BaSr2CaSe3S (space group Pm, monoclinic) by DFT-PBEsol -> enthalpy of formation -2.06 eV/atom
Ca3Al4Sn2 (space group P-62m) by PBEsol+SOC (remark: doubtful: it includes the strain energy of another functional's geometry) -> enthalpy of formation -0.42 eV/atom
PdAlSb (space group F-43m, cubic) by hybrid DFT (HSE06) -> enthalpy of formation -0.57 eV/atom
Lu3RhNi2 (space group P4/mmm, tetragonal) by DFT-PBEsol -> enthalpy of formation -0.59 eV/atom
stannite Cu2HgGeS4 (space group I-42m) by vdW-DF3-opt1 -> enthalpy of formation -0.38 eV/atom
Rb2MgI4 (space group I4/mmm) by PET-MAD-S 1.6 (machine-learned potential) -> enthalpy of formation -1.64 eV/atom
KLi2F3 (space group Immm) by DFT (r2SCAN) -> enthalpy of formation -3.08 eV/atom
AgInTe2O8 (space group C2/m) by DFT (r2SCAN) -> enthalpy of formation -0.93 eV/atom
ordered In0.5Al0.5Se (space group C2/c, monoclinic) by DFT (r2SCAN) -> enthalpy of formation -0.81 eV/atom
Ti3Ga (space group Pm-3n, cubic) by MACE-MPA-0 (machine-learned potential) -> enthalpy of formation -0.31 eV/atom
Sc3In3Ga2N8 (space group P2/m) by PET-OMat-S (machine-learned potential) -> enthalpy of formation -0.59 eV/atom
Sn2Ge3SSe4 (space group R3m, rhombohedral) by DFT-PBEsol -> enthalpy of formation -0.32 eV/atom